DFT results

[r2SCAN] monoclinic In₂Ge₂O₇: hole conductivity effective mass (directional harmonic mean) = 1.366 m_e
[AM05] La₄SSe₅ (Immm) (remark: doubtful): hole conductivity effective mass (directional harmonic mean) = 0.736 m_e
[rev-vdW-DF2+SOC] MgZrCoIn (F4̄3m): hole conductivity effective mass (directional harmonic mean) = 1.117 m_e
[HSE06] NiAs-type BaO (remark: doubtful: two programs disagree under PBEsol): hole conductivity effective mass (directional harmonic mean) = 0.836 m_e
[r2SCAN] BaPdS₂ (Cmcm) (remark: doubtful): hole conductivity effective mass (directional harmonic mean) = 1.153 m_e
[vdW-DF3-opt1] CsZnCoH₆ (P312), under 3 GPa pressure: hole conductivity effective mass (directional harmonic mean) = 1.847 m_e
[AM05] anti-Ruddlesden–Popper Ca₄Bi₂O, (100) biaxial strain, ε = +4.5%: hole conductivity effective mass (directional harmonic mean) = 0.150 m_e
[r2SCAN] CdZn₆Te₇ (R3m): hole conductivity effective mass (directional harmonic mean) = 0.344 m_e
[PBEsol] scheelite-type LuVO₄, (001) biaxial strain, ε = +1.6% (remark: doubtful): hole conductivity effective mass (directional harmonic mean) = 2.089 m_e
[r²SCAN+rVV10] C₁₈H₄F₄N₄S₄ (P1̄), under 1 GPa pressure: hole conductivity effective mass (directional harmonic mean) = 1.457 m_e
[r2SCAN] RuAuF6 (P-31c) (remark: doubtful: the gap is so narrow that the bands may be inverted): hole conductivity effective mass (directional harmonic mean) = 1.203 m_e
[PBEsol] LiYTi₂O₆ (R3), +1% uniaxial strain parallel to [112̄0] (remark: doubtful): hole conductivity effective mass (directional harmonic mean) = 6.823 m_e